Calculated properties

| Compound | Symmetry | System | Theory | Separation of the indium–nitrogen neighbours most extended by the load at 12.5% applied tensile strain [Å] | Separation of the indium–nitrogen neighbours most extended by the load at 15% applied tensile strain [Å] | Separation of the indium–nitrogen neighbours most extended by the load at 16.3% applied tensile strain [Å] | Separation of the indium–nitrogen neighbours most extended by the load at 16.9% applied tensile strain [Å] | Separation of the indium–nitrogen neighbours most extended by the load at 17.5% applied tensile strain [Å] | Separation of the indium–nitrogen neighbours most extended by the load at 18.1% applied tensile strain [Å] |
|---|---|---|---|---|---|---|---|---|---|
| InN | P6_3mc | B4 structure, tensile axis ∥ [0001], uniaxial stress state | r2SCAN meta-GGA | 2.338 | 2.412 | 2.467 | 2.491 | 2.518 | 2.547 |